3C-SiC [#216], Si-site Sc, N↑ − N↓ equivalent to 0 μB at q = +1 and 1 μB at q = 0
functional: DFT-HSE06
remark: the spin is unsure; may be a broken-symmetry spin state; such energies were too low in their lab check
vertical emission energy if radiative (electron capture at charge +1): 1.77 eV
vertical photoionization energy (hole release from charge +1): 0.46 eV

monoclinic HfO2 [P21/c], interstitial W, net spin 1 μB at charge +5 and 0 μB at charge +4
functional: DFT-HSE06
remark: the spin is unsure; an unsure charge correction; such energies were too low in their lab check
vertical emission energy if radiative (electron capture at charge +5): 3.02 eV
vertical photoionization energy (electron release from charge +4): 4.70 eV

m-ZrO₂, Zr-site Pb, N↑ − N↓ equivalent to 0 μB at q = 0 and 1 μB at q = -1
functional: DFT-r2SCAN
remark: one charge is never the lowest (negative U); the host also self-traps holes; such energies were too low in their lab check
vertical emission energy if radiative (hole capture at charge -1): 1.48 eV
vertical photoionization energy (hole release from charge 0): 3.50 eV

c-Si, complex of Cr in an interstitial position and an Al substitutional, N↑ − N↓ equivalent to 4 μB at q = +1 and 5 μB at q = 0
functional: DFT-HSE06
remark: such energies were too low in their lab check
vertical emission energy if radiative (electron capture at charge +1): 0.79 eV
vertical photoionization energy (electron release from charge 0): 0.93 eV
vertical emission energy if radiative (hole capture at charge 0): 0.22 eV
vertical photoionization energy (hole release from charge +1): 0.35 eV

α-Al₂O₃, complex of H in an interstitial position and O-site C, N↑ − N↓ equivalent to 0 μB at q = +1 and 1 μB at q = 0
functional: DFT-r2SCAN
remark: a lower electronic state was found; such energies were too low in their lab check
vertical emission energy if radiative (electron capture at charge +1): 1.10 eV
vertical photoionization energy (electron release from charge 0): 7.08 eV
vertical emission energy if radiative (hole capture at charge 0): 0.07 eV
vertical photoionization energy (hole release from charge +1): 6.05 eV